Calculations on the gas-phase dissociative electron attachment e⁻ + TiF3(NMe2) → TiF3 + NMe2⁻ with ωB97M-V//ωB97X-D3(BJ) (remark: not checked against measurements) yield a thermochemical threshold energy at 0 K of 2.55 eV.
Calculations on a freestanding (100)-oriented monoclinic Hf0.5Zr0.5O2 (P21/c) thin film with a thickness of 6 cation layers (Hf and Zr in alternate planes, with 4 H2O taken up on each face per 27 Å² cell) with r2SCAN+rVV10 (remark: not checked against measurements; some molecules are loosely bound and turn easily; sensitive to the arrangement of H) yield a change from the bulk in the spacing between cation layers 1 and 2 (counted from the face with the higher vacuum level) of 0.1 %, a change from the bulk in the spacing between cation layers 2 and 3 (counted from the face with the higher vacuum level) of 0.0 %, a change from the bulk in the spacing between cation layers 3 and 4 (counted from the face with the higher vacuum level) of 0.1 %, a change from the bulk in the spacing between cation layers 4 and 5 (counted from the face with the higher vacuum level) of 0.0 % and a change from the bulk in the spacing between cation layers 5 and 6 (counted from the face with the higher vacuum level) of 0.1 %.
Calculations on the (012) surface of Ni2Si [Pnma] (outer planes as cut: Ni/Ni/Si/Si at depths of 0.0/0.1/0.3/0.5 Å, axes: 5.0 × 3.7 × 7.0 Å) with RPBE//rev-vdW-DF2 (remark: not checked against measurements) yield a surface energy of 1.71 J/m2.
Calculations on the gas-phase dissociative electron attachment e⁻ + InMe2(iBu) → InMe(iBu) + CH3⁻ with B2GP-PLYP-D3(BJ)//ωB97X-D3(BJ) (remark: not checked against measurements) yield a thermochemical threshold energy at 0 K of 2.69 eV.
Calculations on Si–O bond rupture in Si(OH)3-OH on reaction with H2SO4 in aqueous medium (3 further explicit waters, etchant at 1 mol/L, its parts already together, associative path) with LC-ωPBE-D3(BJ)/SMD//B3LYP-D4 (remark: this method missed its lab check) yield a Gibbs energy of the reactant complex relative to the separated reactants (25 °C) of 15.6 kJ/mol, a Gibbs energy of the first transition state relative to the separated reactants (Si-O forms and 2 H transfers, 25 °C) of 52.8 kJ/mol, a Gibbs energy of the first intermediate relative to the separated reactants (adduct, 25 °C) of 44.0 kJ/mol, a Gibbs energy of the second intermediate relative to the separated reactants (adduct, 25 °C) of 45.3 kJ/mol, a Gibbs energy of the second transition state relative to the separated reactants (Si-O breaks, 25 °C) of 50.7 kJ/mol and a Gibbs energy of the product complex relative to the separated reactants (25 °C) of 21.7 kJ/mol.
With r2SCAN+rVV10, we obtain for r-TiO2 (rutile phase) ((111) film at -0.5% biaxial strain, space group C2/m) (remark: not checked against measurements) a share of O in the valence band edge of 0.97 and a share of Ti in the conduction band edge of 0.97.
Calculations on the gas-phase dissociative electron attachment e⁻ + ScCl2(NHMe) → ScCl2⁻ + NHMe with ωB97M-V//ωB97X-D3(BJ) (remark: not checked against measurements) yield a thermochemical threshold energy at 0 K of 2.47 eV.
Calculations on the reaction MoOCl4 → MoOCl3* + Cl* at a full inhibitor layer of bis(dimethylamino)dimethylsilane (bound by SiMe2(NMe2)2 → SiC4H12N* + C2H6N*; 1.3 per nm²) on clean tungsten (110) surface (1.48 nm² cell, gas at 10 Pa) with transition-state theory on r2SCAN+rVV10 (remark: not checked against measurements; from a constrained structure, not a true saddle; other bonds change too; with estimated vibrations) yield a log10 of the net rate per site in s⁻¹, ignoring competing reactions (250 °C) of 4.2, a log10 of the net rate per site in s⁻¹, ignoring competing reactions (400 °C) of 4.1 and a log10 of the net rate per site in s⁻¹, ignoring competing reactions (550 °C) of 4.1.
With B2GP-PLYP-D3(BJ)//ωB97X-D3(BJ), we obtain for the gas-phase electron-impact dissociative ionization e + SiOFBr → SiOF⁺ + Br + 2e (remark: not checked against measurements) a thermochemical threshold energy at 0 K of 13.65 eV.
In experiments on Mo3Al (Pm-3n), a = 4.95 Å (A15). With r2SCAN, we obtain for A15 Mo3Al a lattice constant a of 4.946 Å.
With scalar-relativistic r2SCAN, we obtain for a single gas-phase pair of neutral As and Rb atoms (lowest electronic state found, the interaction energy over the bare nuclei's repulsion) (remark: not checked against measurements) a screening function (0.7 Å apart) of 0.0244, a screening function (0.8 Å apart) of 0.0167, a screening function (0.9 Å apart) of 0.0120, a screening function (1 Å apart) of 0.00878, a screening function (1.1 Å apart) of 0.00649 and a screening function (1.2 Å apart) of 0.00477.
Calculations on a nearest-neighbor Vac_C–Vac_C pair in carbon (C) [Fd-3m] (charge +1, spin 1/2, about Cs symmetry, nucleus: C with 3 C at 1.49 to 1.50 Å, 3.07 Å from the atom with the most spin, mean of 2 alike) with r2SCAN on HSE06 geometries (remark: may be spin-contaminated; in a test radical the isotropic part was over 25% off the all-electron value) yield an isotropic ¹³C hyperfine coupling a of 158 MHz and an axial ¹³C hyperfine coupling b (A∥ = a + 2b) of 38.8 MHz.
With HISS, we obtain for oxygen vacancy near the Al2O3/Al0.25Ga0.75N(0001) interface (4.8 Å into the amorphous Al2O3 from interface 1, the Ga face, (0001), of Al0.25Ga0.75N against Al2O3, at a site bonded to 3 Al, Fermi level at the VBM of Al0.25Ga0.75N, against O2 molecules) (remark: one site in one model; a nearby site is lower; a lower state of another sort isn't counted; not converged with the cell's size; a lower structure may be missing; not checked against measurements) a formation energy (charge +2) of 0.85 eV.
With r2SCAN ΔSCF, we obtain for an O atom (neighbours In at 2.09 Å (which has 5 O), In at 2.18 Å (5 O), In at 2.27 Å (5 O), In at 2.41 Å (5 O); 2.61 Å from the defect) at an O vacancy (charge 0; the missing O was bonded to 2 In and 1 Ga; nearest metals In at 1.6 Å, In at 1.8 Å, Ga at 2.8 Å, In at 3.2 Å and In at 3.9 Å) in amorphous In-Ga-Zn oxide (In:Ga:Zn = 4:1:1) (remark: not checked against measurements; a learned potential made the glass; includes a lasting rearrangement of the glass) a core-level O 1s binding-energy shift (relative to its element's mean in the defect-free film) of 0.06 eV.
With r2SCAN+rVV10, we obtain for the etch step Br2(g) → Br (on its neighbour Si) + Br (on the site's own Si), with the surface's Si-Si parted (the first reaction of Br2 near the Si-Si back bond of (*Si)2(*SiH)SiH) on Si(100)-(2×1), with one H on each dimer atom (1.18 nm² cell) a Br-Br distance at the transition state (a bond that the reaction breaks) of 2.52 Å and a lower bound on the transition state's imaginary frequency of 103 cm-1.
With r2SCAN+rVV10, we obtain for a C atom (bonded to 3 H and C; one of 2 alike) of intact adsorbed AlMe2(OiPr) on pristine CoSi2(111) terminated by a complete Si–Co–Si triple layer (coverage 0.91 per nm²) (remark: at best metastable, as a reacted form is lower) a bond length C-H of 1.09 Å, a bond length C-C of 1.51 Å and a height above the adsorbate-free surface's top heavy atom of 3.4 Å.
Calculations on Si-terminated fluorite NiSi2(111) with a flat, clean surface (cut with its top layer 0.78 Å above the next (Ni) layer, 151 Å² surface cell) with LAK + Boltzmann transport (remark: the same calculation in r2SCAN missed its lab check on pure metals) yield a diffuseness 1 - p of electron scattering (share of drift momentum lost, 0 if specular) of 0.510, an added resistivity times thickness per surface of a thick film of 15.99 μΩ cm nm, a diffuseness 1 - p of electron scattering (share of drift momentum lost, 0 if specular) (before relaxation) of 0.512 and an added resistivity times thickness per surface of a thick film (if it were fully diffuse) of 31.33 μΩ cm nm.
Calculations on F-covered InP(110) at a coverage of 8.2 F atoms/nm², starting from the clean surface (1.47 nm² cell) with r2SCAN+rVV10 (remark: a rebuilt layer, which a real surface needn't reach; from a provisional projection) yield a mean F-In ICOHP (added F bonded to 2 In) of -3.31 eV and a mean F-In bond order ICOBI (added F bonded to 2 In) of 0.34.
Calculations on the gas-phase reaction Mo(C6H6)(CO)3 → Mo(CO)3 + C6H6 with a collision-limit estimate on ωB97M(2)//PBE0-D3(BJ) with Lindemann falloff (remark: not checked against measurements) yield a log10 of an upper bound on the rate constant in s⁻¹ (300 °C, in 100 Pa of N2) of -8.0.
With r2SCAN+rVV10, we obtain for H2 adsorbed on a full inhibitor layer of ethanol (bound by EtOH + OH* → C2H5O* + H2O; 5.4 per nm²) on a-Al2O3 slab with 7.2 surface OH per nm² (1.11 nm² cell) (remark: this method missed its lab check on layers' densities and losses; one patch of a glass that a learned potential made; the reference surface relaxed to a lower form; the slab has a lower form) a molecular adsorption energy (negative if bound) of -0.07 eV.
With LAK on r2SCAN geometries, we obtain for an O vacancy (charge +1; the missing O was bonded to 3 In and 1 Zn; nearest metals In at 2.1 Å, Zn at 2.2 Å, In at 2.2 Å, In at 2.6 Å and Ga at 3.3 Å) in amorphous oxide with a metal composition of In:Ga:Zn = 2:1:1 (remark: not checked against measurements; a learned potential made the glass; it may ionize in a larger cell; this form is never the stable one in HSE06) a standard deviation of the whole ESR pattern from In, Ga and H hyperfine splittings of 208.8 mT, a standard deviation of the whole ESR pattern from In, Ga and H hyperfine splittings (without the nucleus that adds most) of 132.6 mT and a participation ratio of the spin (as a share of a cell of about 170 atoms) of 0.105.
With transition-state theory on PBE0-D3(BJ), we obtain for the gas-phase reaction WO2Br2 + NH3 → WO2Br(NH2) + HBr (remark: not checked against measurements; the barrier from the reactants' complex may be much higher) a log10 of the rate per molecule in s⁻¹ under 100 Pa of the co-reactant (200 °C) of -3.6, a log10 of the rate per molecule in s⁻¹ under 100 Pa of the co-reactant (300 °C) of -2.5 and a log10 of the rate per molecule in s⁻¹ under 100 Pa of the co-reactant (400 °C) of -1.7.
With ωB97X-D3(BJ), we obtain for gaseous GaCl2(dmp)⁻ (doublet, rearranged, anion of: dichloro(3-dimethylaminopropyl)gallium) a shortest Ga-Cl distance of 2.293 Å, a shortest Ga-C distance of 2.025 Å and a Ga-N distance of 4.155 Å.
Calculations on gaseous HfCp(OH)2⁺ (singlet, cation of: (cyclopentadienyl)dihydroxohafnium) with ωB97X-D3(BJ) yield a shortest Hf-C distance (center to ligand) of 2.445 Å, a longest Hf-C distance (center to ligand) of 2.474 Å, a Hf-O distance (center to ligand) of 1.892 Å, a Cp-Hf-O angle of 123 degrees and a O-Hf-O angle of 114 degrees.
With HISS, we obtain for a regular Si-Si bond with added 2 F near the interface of SiO2 on Si(001) (0.2 Å into the amorphous SiO2 from interface 2) (remark: one site in one model; not checked against measurements) a binding energy (positive if bound) relative to 2 free F atoms (charge 0 before and after) of 9.00 eV, a binding energy (positive if bound) relative to 2 free F atoms (Fermi level at the VBM of Si) of 9.00 eV, a binding energy (positive if bound) relative to 2 free F atoms (Fermi level at mid-gap of Si) of 9.00 eV and a binding energy (positive if bound) relative to 2 free F atoms (Fermi level at the CBM of Si) of 9.00 eV.
With HSE06 on r2SCAN geometries, we obtain for an O atom (bonded to 1 In, 1 Ga and 1 Zn; 3.70 Å from the defect) at an O vacancy (charge +2; the missing O was bonded to 2 In and 2 Zn; nearest metals Zn at 2.3 Å, In at 2.5 Å, Zn at 2.6 Å, In at 3.1 Å and In at 3.3 Å) in amorphous oxide with a metal composition of In:Ga:Zn = 4:2:3 (remark: such values missed their lab check; a learned potential made the glass) a quadrupole coupling C_Q of ¹⁷O of 4.38 MHz.
Calculations on the reaction Ru(cymene)(chd) → Ru(cymene)* + chd* (Ru(cymene)(chd) = (1,3-cyclohexadiene)(p-cymene)ruthenium) at a full inhibitor layer of bis(dimethylamino)dimethylsilane (bound by SiMe2(NMe2)2 → SiC6H17N2* + ½ H2; 1.9 per nm²) on clean ruthenium (0001) surface (1.57 nm² cell, gas at 10 Pa) with transition-state theory on rev-vdW-DF2//r2SCAN+rVV10 (remark: not checked against measurements; from a constrained structure, not a true saddle; the inhibitors move aside, over an unknown barrier; the top may be a constrained point on the way into the layer; with estimated vibrations) yield a log10 of the rate constant of the reaction from the adsorbed state in s⁻¹ (250 °C) of -30.6.
Calculations on a Ru_Be center in wurtzite beryllium oxide [P63mc] with G0W0@r2SCAN + r2SCAN relaxation energies (remark: less sure for a partly filled d or f shell; an unsure finite-size correction; the carriers may be the host's own; a charge may not be stable; the host's gap may be too narrow; not converged with the cell's size; not checked against measurements) yield a transition level above valence band (+3/+2) of 1.18 eV.
Calculations on a shorted capacitor of polar (Pca21) Hf0.5Zr0.5O2 (001) between Mo(110) electrodes (8 cation planes thick, ordered alloy, bcc Mo strained to fit the film, abrupt single-domain model, polarization counted from cubic fluorite, with 1/2 O added and 1/2 H added for each outermost cation at its top interface, polarized toward the top interface) with PBEsol on r2SCAN+rVV10 geometries (remark: the same calculation in HSE06 missed its lab check) yield an electron barrier (interface that the polarization points away from) of 1.36 eV, an electron barrier (interface that the polarization points toward) of 1.27 eV, a hole barrier (interface that the polarization points away from) of 2.68 eV and a hole barrier (interface that the polarization points toward) of 2.77 eV.
Calculations on the gas-phase ligand-exchange reaction MoF6 + SiH2Cl2 → MoHF5 + SiHCl2F with PW6B95-D3(BJ)//ωB97X-D3(BJ) (remark: not checked against measurements) yield an activation enthalpy at 298 K (from separated reactants, singlet path) of 72.9 kJ/mol.
Calculations on a surface O atom (bonded to Y, and to Mo of the adsorbate; 1.0 Å above the adsorbate-free surface's top heavy atom) beside the adsorbed product of the step O-H* + MoO2Cl2 → O-MoO2Cl* + HCl on surface-hydroxylated bixbyite-structured Y2O3(111) bearing 3.1 bridge-bonded OH per nm² (coverage 0.52 per nm²) with r2SCAN ΔSCF on r2SCAN+rVV10 geometries (remark: its lab check passed, but had no case like this; the product may have lower forms) yield an initial-state part of the O 1s shift (relative to the substrate's own line) of 2.86 eV.
Calculations on the conversion of adsorbed CH3OH and adsorbed bromine into adsorbed CH3O and adsorbed HBr on Mo(110) with RPBE//rev-vdW-DF2 yield an activation barrier from the separately adsorbed reactants of 1.54 eV.